{"formula": "interstitial C near SiO2 on the (0001) and (000-1) faces of 4H-SiC", "case": "0.6 Å into the amorphous SiO2 from interface 2, the C face, (000-1), of 4H-SiC against SiO2, bonded to 1 C + 2 O at charge +2, bonded to 1 C + 1 H + 1 O + 1 Si at charge -2", "xc": "TASK", "remark": "one site in one model; includes a wider rearrangement of the stack; the same calculation in HSE06 missed its lab check", "transition level above valence band of 4H-SiC (+2/0) [eV]": 0.00}